Crystal; Case; Functional; Remark; Lower limit of the ALD temperature window (scanned from 50 to 400 °C) [°C]
Ni(acac)2/purge/O2/purge/H2/purge recipe for thermal ALD of Ni on Ni(111); doses: 10 Pa for 2 s then 100 Pa for 10 s then 100 Pa for 10 s, with 5 s purges, acac: acetylacetonate; a mean-field microkinetic model on optB88-vdW//rev-vdW-DF2 (worse than guessing on published processes); "this model missed its lab check; the model has no sink for the precursor's carbon, so any that stays limits growth"; 125